{"formula": "Po2SeZn3", "sg": "Cc, #9", "xc": "r2SCAN+rVV10", "per-atom electron population of the occupied Zn(3d) states": 10, "zinc 3d band centre (filled states only, valence band top at zero) [eV]": -7.05, "per-atom electron population of the occupied Po(6p) states": 5.0, "polonium 6p band centre (filled states only, valence band top at zero) [eV]": -2.29, "per-atom electron population of the occupied Se(4p) states": 5.1, "selenium 4p band centre (filled states only, valence band top at zero) [eV]": -3.33}
{"formula": "Ag2Cl2HgO", "sg": "Cmc21, #36", "xc": "r2SCAN", "c-axis electron effective mass [m_0]": 0.37, "electron effective mass me* along the b direction [m_0]": 0.45, "electron m* (∥ a) [m_0]": 0.62}
{"formula": "BaBiO6Ru", "sg": "P312, #149", "xc": "r2SCAN", "ΔE to next VB (same spin) [eV]": 0.00}
{"formula": "BrIK", "sg": "I4/mmm, #139", "xc": "r2SCAN+rVV10", "in-plane (ab) electron effective mass [m_0]": 2.6, "c-axis electron effective mass [m_0]": 0.31}